ScRhPtIn (I$\bar{4}$m2) | DFT-r2SCAN | lattice constant a: 4.308 Å | unit-cell parameter c: 7.249 Å | ρ: 11.30 g/cm3 | average nearest-neighbor distance: 2.815 Å | minimum interatomic distance: 2.815 Å
MnCo3Se4 (P-43m), Cu substituting for Mn, 1 in 4 | DFT-PBEsol | lattice constant a: 5.170 Å | average of the 10 shortest interatomic distances from the doping site: 2.481 Å | volumetric strain based on volume per atom: -1.299 %
Ti$_4$Nb$_2$CN$_5$ (C2/m) | DFT-r2SCAN | lattice constant a: 10.13 Å | b: 3.041 Å | unit-cell parameter c: 8.626 Å | ρ: 6.345 g/cm3 | average nearest-neighbor distance: 2.124 Å | β angle of the conventional unit cell: 115.2 deg
Ba$_2$SrAu$_6$ (P$\bar{3}$1m) | DFT-r2SCAN | lattice constant a: 8.326 Å | unit-cell parameter c: 4.119 Å
A15 triniobium germanide (Pm$\bar{3}$n) | DFT-r2SCAN | lattice constant a: 5.144 Å [expt.: a = 5.168 Å (cubic, X-ray diffraction)]
Fr$_3$FeF$_6$ (Fm$\bar{3}$m), Zn$_{Fe}$, 1 in 4 | DFT-r2SCAN | lattice constant a: 9.621 Å | average of the 6 shortest interatomic distances from the doping site: 2.009 Å | volumetric strain based on volume per atom: -0.425 %
Mg$_4$IrPdIn$_2$ (P$\bar{6}$m2) | DFT-r2SCAN | lattice constant a: 4.633 Å | unit-cell parameter c: 8.393 Å | ρ: 6.657 g/cm3 | average nearest-neighbor distance: 2.713 Å | minimum interatomic distance: 2.675 Å
ScAlNb$_2$O$_8$ (Cm) | DFT-r2SCAN | lattice constant a: 12.50 Å | b: 3.840 Å | unit-cell parameter c: 6.675 Å
Hf2ZrN2 (R3m) | DFT-r2SCAN | lattice constant a: 3.214 Å | unit-cell parameter c: 23.75 Å
Ti$_3$Ge (Cmcm) | DFT-r2SCAN | lattice constant a: 6.089 Å | b: 9.201 Å | unit-cell parameter c: 4.562 Å | ρ: 5.620 g/cm3 | average nearest-neighbor distance: 2.692 Å | average distance between Ti and its 11 nearest neighbours: 2.817 Å
CsRbOsO$_4$ (I$\bar{4}$), Ca$_{Rb}$, 1 in 4 | DFT-r2SCAN | lattice constant a: 6.502 Å | unit-cell parameter c: 8.456 Å | average of the 4 shortest interatomic distances from the doping site: 2.268 Å | volumetric strain based on volume per atom: -5.007 %
Sc$_3$InAl$_2$N$_6$ (Pm), Ti$_{Sc}$ (site 2 of 3), 1 in 6 | DFT-r2SCAN | lattice constant a: 5.364 Å | b: 3.080 Å | unit-cell parameter c: 7.579 Å | average of the 6 shortest interatomic distances from the doping site: 2.169 Å | volumetric strain based on volume per atom: -1.307 %
Ti$_3$AlC (Pm$\bar{3}$m), Pb$_{Al}$, 1 in 8 | DFT-r2SCAN | lattice constant a: 4.178 Å | average of the 12 shortest interatomic distances from the doping site: 3.015 Å | volumetric strain based on volume per atom: 0.793 %
ordered PbSe$_{0.5}$Te$_{0.5}$ (Pmm2) | DFT-r2SCAN | lattice constant a: 4.493 Å | b: 6.357 Å | unit-cell parameter c: 4.591 Å | ρ: 7.863 g/cm3 | average nearest-neighbor distance: 3.065 Å | average distance between Pb and its 6 nearest neighbours: 3.207 Å
Mg5Sc3 (I4/mmm) | DFT-r2SCAN | lattice constant a: 5.057 Å | unit-cell parameter c: 14.32 Å | ρ: 2.325 g/cm3 | average nearest-neighbor distance: 3.084 Å | minimum interatomic distance: 3.083 Å
zinc-blende InSb (F-43m), Ca substituting for In, 1 in 16 | DFT-PBEsol | lattice constant a: 6.551 Å | average of the 4 shortest interatomic distances from the doping site: 3.001 Å | volumetric strain based on volume per atom: 1.217 %
ordered ZnSe$_{0.5}$Te$_{0.5}$ (R3m) | DFT-HSE06 | lattice constant a: 4.194 Å | unit-cell parameter c: 20.53 Å
Mg$_2$CdZn$_2$Te$_5$ (I$\bar{4}$m2), Na$_{Mg}$, 1 in 6 | DFT-r2SCAN | lattice constant a: 4.457 Å | unit-cell parameter c: 32.45 Å | average of the 4 shortest interatomic distances from the doping site: 2.969 Å | volumetric strain based on volume per atom: 0.998 %
Ba2SrAg2 (P4/mbm) | DFT-r2SCAN | lattice constant a: 8.890 Å | unit-cell parameter c: 4.872 Å
RuNi$_3$Al$_4$ (P4/mmm), Fe$_{Ni}$ (next to 8 Al and 6 Ni), 1 in 12 | DFT-r2SCAN | lattice constant a: 2.950 Å | unit-cell parameter c: 11.21 Å | average of the 14 shortest interatomic distances from the doping site: 2.656 Å | volumetric strain based on volume per atom: 0.038 %
B$_5$SbAs$_4$ (R3m) | DFT-PBEsol | lattice constant a: 3.447 Å | unit-cell parameter c: 42.25 Å
VNi$_6$Ge$_6$ (P6/mmm) | DFT-r2SCAN | lattice constant a: 5.025 Å | unit-cell parameter c: 7.656 Å | ρ: 8.319 g/cm3 | average nearest-neighbor distance: 2.433 Å | minimum interatomic distance: 2.396 Å
ZrTi3Sb2P2 (P3m1) | DFT-r2SCAN | lattice constant a: 3.696 Å | unit-cell parameter c: 12.74 Å
EuPt2 (Fd-3m), Ir substituting for Pt, 1 in 16 | DFT-PBEsol | lattice constant a: 7.659 Å | average of the 6 shortest interatomic distances from the doping site: 2.678 Å | volumetric strain based on volume per atom: -0.282 %
Cs$_3$K$_2$CuSb$_2$ (C2/m) | DFT-HSE06 | lattice constant a: 10.86 Å | b: 6.274 Å | unit-cell parameter c: 10.27 Å | ρ: 3.978 g/cm3 | average nearest-neighbor distance: 3.272 Å | average distance between Cu and its 2 nearest neighbours: 2.525 Å
V$_6$WGe (Amm2) | DFT-r2SCAN | lattice constant a: 4.256 Å | b: 6.013 Å | unit-cell parameter c: 8.510 Å
TaWGe (P31m), Ti$_{Ta}$, 1 in 9 | DFT-r2SCAN | lattice constant a: 7.051 Å | unit-cell parameter c: 3.320 Å | average of the 13 shortest interatomic distances from the doping site: 2.923 Å | volumetric strain based on volume per atom: -0.186 %
AuSnSb (R3) | DFT-r2SCAN | lattice constant a: 6.860 Å | unit-cell parameter c: 16.87 Å
BaAg2Ga3 (P6/mmm) | DFT-PBEsol | lattice constant a: 5.704 Å | unit-cell parameter c: 4.422 Å | ρ: 7.493 g/cm3 | average nearest-neighbor distance: 2.846 Å | average distance between Ag and its 6 nearest neighbours: 2.757 Å
EuLaI$_4$ (C2/c), Sr$_{Eu}$, 1 in 4 | DFT-PBEsol | lattice constant a: 10.06 Å | b: 14.52 Å | unit-cell parameter c: 7.449 Å | average of the 8 shortest interatomic distances from the doping site: 3.375 Å | volumetric strain based on volume per atom: 0.641 %
lead diselenide (PbSe$_2$) (I4/mcm), Na$_{Pb}$, 1 in 8 | DFT-r2SCAN | lattice constant a: 6.417 Å | unit-cell parameter c: 7.865 Å | average of the 8 shortest interatomic distances from the doping site: 3.178 Å | volumetric strain based on volume per atom: -1.075 %
La$_3$Co$_2$Ni$_4$ (C2/m), Ba$_{La}$ (site 2 of 2), 1 in 9 | DFT-r2SCAN | lattice constant a: 10.84 Å | b: 3.977 Å | unit-cell parameter c: 8.060 Å | average of the 12 shortest interatomic distances from the doping site: 3.183 Å | volumetric strain based on volume per atom: 1.276 %